Calculated properties

According to PBE0-D3(BJ)//ωB97X-D3(BJ), the bimolecular gas-phase abstraction step GeH3 + MoOCl4 → GeH3Cl + MoOCl3 (remark: the same calculation in ωB97M-V missed its lab check on transition metals' reaction enthalpies) has a ΔrH(298 K) of -203.6 kJ/mol.
At the GGA-PBEsol level, Cl at the Σ5 (210)[001] symmetric tilt grain boundary in bcc W (1.11 solute atoms per nm²) (remark: the same calculation in r2SCAN missed its lab check) shows a ΔE_seg of the lowest-energy segregation site vs. the most stable bulk W site (negative = favourable) of -2.93 eV.
According to r²SCAN, an ordered alloy with Ir substituting for 1 of 16 Cu atoms in copper (Cu) in No. 225 (neutral Cu15Ir cell of symmetry Im-3m, in tension along [110], other stresses relaxed) has a volume strain εV in tension at ε = 8.8% of 1.5 % and a volume strain εV in tension at ε = 10% of 1.4 %.
According to rev-vdW-DF2, an ordered monolayer of the alkyne C6H10 (R-C≡CH → RCC* + ½ H2, R = butyl) on unmodified platinum (111) (5 molecules per nm², 1 per cell) (remark: this kind of calculation missed its lab check; such tilts were far too large) has a θ_tilt of the chains (vs surface normal) of 42 degrees.
At the optB86b-vdW on r²SCAN geometries level, the point defect Be_N in vanadium nitride (VN) in No. 187 (remark: not checked against measurements; a structure wasn't relaxed in its final electronic state) shows an E_sol(Be) vs. bulk Be and N2 of 6.56 eV.
According to r²SCAN ΔSCF, an In atom (with a share of the trapped electrons; neighbours O at 2.16, 2.19 and 2.28 Å; nearest metal In at 2.95 Å; 2.47 Å from the defect) at interstitial H (charge -1; as a hydroxyl; nearest metals Zn at 2.4 Å, In at 2.5 Å, In at 2.5 Å, Ga at 2.7 Å and Ga at 2.7 Å) in amorphous phase of In-Ga-Zn-O with 2:3:1 cation stoichiometry (remark: not checked against measurements; a learned potential made the glass; metals trap two of the electrons, and in HSE06 such forms are almost never as stable as charge +1; without the cell's charged background, about 0.2 eV higher per unit of positive charge) has a ΔBE(In 3d) relative to the In mean in the defect-free film of -0.38 eV.
According to DD-r²SCAN, the point defect Cl_S in 2H-molybdenum disulfide in No. 194 (net spin 0 μB at charge +1 and 1 μB at charge 0) has a donor level (+/0) above Ev of 0.83 eV and a donor level (+/0) below Ec of 0.53 eV.
At the r²SCAN level, the Mn_Co-N_i pair in cobalt (Co) in No. 225 (108-site supercell, 3.07 Å apart, sharing 3 host neighbours, N beside 6 Co) shows a μ(Mn) of 3.49 Bohr magnetons and a μ(N) of 0.02 Bohr magnetons.
At the ωB97X-D3(BJ) level, the gas-phase protolysis Cu(acac)2 + (CH3)2NNH2 → Cu(CH3N(CH3)NH)(acac) + Hacac (Hacac: acetylacetone (enol), acac: acetylacetonate) shows an entropy of reaction at 298 K and 1 bar of 43.1 J/(mol K) and a change in zero-point energy on reaction of -4.3 kJ/mol.
At the r²SCAN ΔSCF on r²SCAN+rVV10 geometries level, an N atom (bonded to 2 C and Si) of intact adsorbed SiH3(NiPr2) on OH-terminated m-ZrO2(-111) (4.5 bridging OH nm⁻²) (coverage 0.75 per nm²) (remark: its lab check passed, but had no case like this; a bond of the surface opens) shows a binding energy Eb of the nitrogen 1s level with respect to the vacuum level of the surface without adsorbates (calibrated to one measured line) of 401.94 eV.
At the G0W0@ωB97X-D3(BJ)//ωB97X-D3(BJ) level, gaseous MoOCl4 (name: tetrachlorooxomolybdenum) (remark: not checked against measurements) shows an ionization energy of occupied level 1, counted from the highest, degenerate levels grouped of 11.0 eV, an ionization energy of occupied level 2, counted from the highest, degenerate levels grouped of 11.8 eV, an ionization energy of occupied level 3, counted from the highest, degenerate levels grouped of 12.3 eV, an ionization energy of occupied level 4, counted from the highest, degenerate levels grouped of 12.9 eV, an ionization energy of occupied level 5, counted from the highest, degenerate levels grouped of 13.4 eV and an ionization energy of occupied level 6, counted from the highest, degenerate levels grouped of 14.4 eV.
According to r²SCAN-D4/SMD//B3LYP-D4, the attack of the HO2⁻ anion on the Si-N bond of the silicon nitride model cluster Si(NHSiH3)2(NH2)-NHSiH3 in aqueous solution, cleaving it with the O-O bond of the anion preserved (3 further explicit waters, etchant at 1 mol/L, associative path) (remark: this method missed its lab check; ωB97M-V's Si-N barriers are far below those from measured etch rates) has a ΔG‡(25 °C, largest rise from reactants or any earlier minimum) of 44.0 kJ/mol and a log₁₀(k_TST/s⁻¹) per bond (25 °C, [etchant] = 1 M) of 5.1.
According to rev-vdW-DF2, the reaction CH3CH(CH3)OH* → CH3CH(CH3)O* + H* on Mo(110) precovered with 8.0 Cl per nm² (1.12 nm² cell) (remark: this method missed its lab check on clean surfaces' barriers) has a TS energy shift, covered minus clean surface, gas-referenced of 0.96 eV.
At the RPBE level, a single Sb adatom on Ag(100) (remark: not checked against measurements) shows an Eb of the adatom relative to the free atom (negative = bound) of -2.531 eV.
At the LAK on r²SCAN geometries level, an O atom (bonded to 3 In and 1 Zn; 3.81 Å from the defect) at interstitial H (charge -1; as a hydroxyl; nearest metals In at 2.4 Å, In at 2.7 Å, In at 2.7 Å, In at 3.3 Å and In at 3.4 Å) in amorphous In-Zn-O with In:Zn = 2:1 (remark: such values missed their lab check; a learned potential made the glass; it may ionize in a larger cell; metals trap two of the electrons, and in HSE06 such forms are almost never as stable as charge +1) shows a C_Q(¹⁷O) of -2.04 MHz.
According to r²SCAN+rVV10, the band of the O-H stretch of hydrogen-bonded OH bonded to Si (one mode per cell) at the reacting site after the step O-HfI3* + NH3 → O-HfI2(NH2)* + HI (earlier: HfI4 binds at O-H and loses I as HI) on hydroxylated α-cristobalite SiO2(101) (single silanols, 4.9 OH/nm²) (1.6 nm² cell) (remark: such values missed their lab check in r2SCAN+rVV10; the product may have lower forms) has a harmonic vibrational wavenumber ν̃ of 3145 cm-1 and a harmonic frequency of the deuterated isotopologue (D replacing H) of 2297 cm-1.
At the r²SCAN on HSE06 geometries level, the Sc_Mg-B_Mg associate in rock-salt magnesium oxide (charge +1, spin 1/2, about Cs symmetry, nucleus: Mg with 6 O at 2.04 to 2.12 Å and 1 B at 2.53 Å, 2.53 Å from the atom with the most spin) (remark: the isotropic part lacks core polarization) shows an isotropic part of the ²⁵Mg hyperfine tensor of -3.75 MHz and a ²⁵Mg axial hyperfine parameter b (A∥ = a + 2b) of -0.14 MHz.
According to harmonic transition-state theory on RPBE//rev-vdW-DF2, SiCl2(ads) → SiCl(ads) + Cl(ads) on the Rh(100) surface (remark: the saddle is mainly another motion than the bond's breaking) has a 200 °C forward rate constant, log10(k/s⁻¹) of 9.9, a 300 °C forward rate constant, log10(k/s⁻¹) of 10.3, a 400 °C forward rate constant, log10(k/s⁻¹) of 10.6, a log10 of the reverse reaction rate per site in s⁻¹ at unit coverages and 300 °C of -0.3 and a log10 of the reactive uptake coefficient per gas-surface collision at T = 300 °C of 0.0.
According to rev-vdW-DF2, Ir(PF3)4 adsorbed on Ir(111) precovered with 3.7 N per nm² (1.61 nm² cell) (remark: this method missed its lab check on clean surfaces; an adsorbed state may be short-lived; it binds differently on the clean surface) has a coverage-induced change in adsorption energy from the clean surface (positive if weaker) of 0.46 eV.
According to HSE06 on r²SCAN geometries, an O atom (bonded to 1 In, 1 Ga and 1 Zn; 3.24 Å from the defect) at an O vacancy holding one H (charge +1; as H on metal; the missing O was bonded to 1 In, 1 Ga and 1 Zn; nearest metals Ga at 1.9 Å, Zn at 1.9 Å, In at 2.2 Å, Ga at 3.5 Å and Ga at 3.5 Å) in amorphous InGaZnO4 (cooled at 3 K/ps) (remark: such values missed their lab check; a learned potential made the glass) has a C_Q(¹⁷O) of 3.79 MHz.
According to r²SCAN on HSE06 geometries, the V_O-Si_Hf associate in HZO (HfZrO4) in No. 7 (polar orthorhombic phase, Hf and Zr in alternate (001) planes, charge -1, spin 1/2, on the O site with 2 Hf and 1 Zr at a mean 2.11 Å, about C1 symmetry, nucleus: O with 1 Si at 1.72 Å and 2 Zr at 2.09 to 2.22 Å, 1.72 Å from the atom with the most spin) has an e²qQ/h for ¹⁷O of -3.42 MHz and a net spin within the atom's Voronoi cell of 0.043 electrons.
At the G0W0@ωB97X-D3(BJ)//ωB97X-D3(BJ) level, gaseous SnH2(NMe2) (name: (dimethylamido)dihydridotin) (remark: not checked against measurements) shows an ionization energy of occupied level 1, counted from the highest, degenerate levels grouped of 7.5 eV, an ionization energy of occupied level 2, counted from the highest, degenerate levels grouped of 8.4 eV, an ionization energy of occupied level 3, counted from the highest, degenerate levels grouped of 9.4 eV, an ionization energy of occupied level 4, counted from the highest, degenerate levels grouped of 11.2 eV, an ionization energy of occupied level 5, counted from the highest, degenerate levels grouped of 11.4 eV and an ionization energy of occupied level 6, counted from the highest, degenerate levels grouped of 11.6 eV.
At the optB88-vdW//rev-vdW-DF2 level, the reaction cyclo[CCCHCHCHCH]* → cyclo[CCCCHCHCH]* + H* on Si-terminated tetragonal WSi2(112) precovered with 14.5 Si per nm² (1.24 nm² cell) (remark: not checked against measurements; the surface itself rearranges; an adsorbed state may be short-lived; the layer rearranges into a lower form than its reference; the search may have missed a lower arrangement of the layer) shows a reaction energy E_rxn, non-interacting separate adsorbates of 0.33 eV.
At the rev-vdW-DF2 level, the reaction Ni(tmeda)Cl2* → Ni(CH3N(CH2)CH2CH2N(CH3)CH3)Cl2* + H* on Al/Ni-terminated NiAl(110) precovered with 5.5 C2H5 per nm² (1.64 nm² cell, tmeda: tetramethylethylenediamine) (remark: the layer has a lower arrangement that the search missed; the search may have missed a lower arrangement of the layer; the barrier may be too low, as DFT didn't follow the whole path) shows a breaking C-H bond distance at the TS of 1.65 Å, an imaginary frequency of the transition state (magnitude, rigid slab) of 601 cm-1, a q_ads(TS), net Bader charge of -0.63 e and a ZPE correction to the forward barrier of -0.17 eV.
At the r²SCAN level, cadmium sulfide (CdS) in No. 186 (wurtzite structure, in tension along [0001], other stresses relaxed) shows a lateral strain in the [2-1-10] direction at 1% elongation of -0.3 %, a lateral strain in the [2-1-10] direction at 2.5% elongation of -0.8 %, a lateral strain in the [2-1-10] direction at 5% elongation of -1.5 %, a lateral strain in the [2-1-10] direction at 7.5% elongation of -2.2 %, a lateral strain in the [2-1-10] direction at 10% elongation of -2.9 % and a lateral strain in the [2-1-10] direction at 12.5% elongation of -3.4 %.
According to optB86b-vdW on r²SCAN geometries, gold at the nitrogen position in MoN in Pnma, orthorhombic (remark: not checked against measurements; the perfect host can distort, which makes this less sure) has an E_sol(Au) vs. bulk Au and N2 of 7.12 eV.
At the DD-PBE0 on HSE06 geometries level, the Ti_Si-P_Si associate in β-silicon nitride (charge -2, spin 1/2, about C1 symmetry, nucleus: Ti with 4 N at 1.93 to 1.99 Å, part of the defect and with the most spin) shows a net spin within the atom's Voronoi cell of 0.843 electrons.
According to ωB97X-D3(BJ), the gas-phase ligand exchange W((CH3)3CN)2(N(CH3)2)2 + Si2H6 → WH((CH3)3CN)2(N(CH3)2) + CH3N(CH3)SiH2SiH3 has a newly formed W–H bond distance in product 1 of 1.73 Å, a Mayer bond order (MBO) of the newly formed W–H bond in the first product of 0.99, a Hirshfeld atomic charge of tungsten in product 1 of 0.55 e, a new Si–N bond length in the second product of 1.72 Å, a Mayer bond order of the new Si-N bond in the second product of 1.12 and a Hirshfeld partial charge on Si at the reaction center of the second product of 0.26 e.
At the rev-vdW-DF2//r²SCAN+rVV10 level, the etch step (*NH)(*O)SiF2 + HCl(g) → (*O)SiClF2···*NH2 (HCl adding across the Si-N back bond; once the site has reacted with 1 HF) on amorphous Si2N2O with surface concentrations [NH2] = 1.7 nm⁻², [OH] = 3.4 nm⁻² and [NH] = 3.4 nm⁻² (at the Si that starts bonded to F at 1.58, F at 1.60, O at 1.62 and N at 1.68 Å, 1.18 nm² cell) (remark: r2SCAN+rVV10 missed its lab check on barriers; a higher saddle may lie on the way; a proton is already shared or passed in the adsorbed state; its edge-sharing tetrahedra may be unusually reactive; one patch of a glass that a learned potential made; one site of one small amorphous model; other bonds change too; the saddle covers only a later part of the step; the surface is metastable, as it has a lower form) shows an activation energy Ea with respect to the adsorbed reactant state of 0.73 eV.
According to r²SCAN+rVV10, a neutral Sb atom on N's site in InN(10-10) surface without adsorbates (1.61 nm² cell) (remark: includes a rearrangement of the surface) has a Bader charge of the Sb atom in the third atomic layer of -0.78 e.
At the finite-field PBEsol level, those unreacted O-H bonds that were held in place (19 per cell) around the step O-MoF5* + H2O → O-MoF4(OH)* + HF (earlier: MoF6 binds at O-H and loses F as HF) on OH-terminated α-Al2O3(0001) with 15.3 bridging OH nm⁻² (1.4 nm² cell) (remark: not checked against measurements; the product may have lower forms; each bond is taken as a local mode) shows a ΣI_IR of their stretches (after the step, E ∥ surface normal) of 284 km/mol.
At the PBEsol on HSE06 geometries level, the V_O-Al_Si associate in zircon (ZrSiO4) (charge 0, spin 1/2, about Cs symmetry, nucleus: Zr with 7 O at 2.09 to 2.23 Å, 3.07 Å from the atom with the most spin) (remark: the isotropic part is numerically unsure by about 3 MHz; the isotropic part lacks core polarization) shows an a_iso(⁹¹Zr) of -4.48 MHz.